{"formula": "benzene adsorbed on α-cristobalite SiO2(101) with 4.9 single silanols per nm²", "case": "coverage 0.61 per nm², intact", "xc": "r²SCAN+rVV10", "remark": "this method missed its lab check", "adsorbate binding energy Eb (more negative = stronger binding) [eV]": -0.54}